Computed values

## alpha-quartz O2Si, P-for-O substitution, N↑ − N↓ equivalent to 1 μB at q = +2 and 2 μB at q = +1, higher-lying local minimum at q = +1
HISS results
remark: it has rearranged away from the named sites; one vibration describes it poorly; such values missed their lab check
Huang–Rhys factor in charge state +2, starting from the geometry of charge state +1: 50
effective vibrational energy ħΩ of the charge +2 state along the +2/+1 configuration coordinate: 34 meV
Huang–Rhys factor in charge state +1, starting from the geometry of charge state +2: 210
effective vibrational energy ħΩ of the charge +1 state along the +2/+1 configuration coordinate: 15 meV
FWHM at 0 K of the luminescence from electron capture by a centre of charge +2: 0.71 eV

## gaseous AlMe2(OAc), name: (acetato)dimethylaluminium
binary-encounter-Bethe (BEB) theory on Hartree-Fock orbitals with an ωB97M-V threshold results
remark: not checked against measurements
peak value of the total electron ionisation cross-section Q_ion: 15.1 Å²
electron energy E_max at peak ionization cross section: 79 eV